Task: estimate the HSE06 hybrid DFT result for the (Ca_Ga + Cl_O) complex in beta-Ga₂O₃ [#12] (charge +2, spin 1, on the Ga site with 4 O at a mean 1.84 Å and the O site with 3 Ga at a mean 1.91 Å, about C1 symmetry, nucleus: Cl with 2 Ga at 2.36 Å and 1 Ca at 2.60 Å, part of the defect, 3.13 Å from the atom with the most spin) (remark: the isotropic part lacks core polarization; in a test radical the isotropic part was over 25% off the all-electron value).
Answer: ³⁵Cl principal hyperfine coupling constant of smallest magnitude -0.28 MHz, chlorine-35 hyperfine interaction principal value of second-largest magnitude -0.93 MHz and ³⁵Cl HFC tensor principal component (largest in magnitude) 1.68 MHz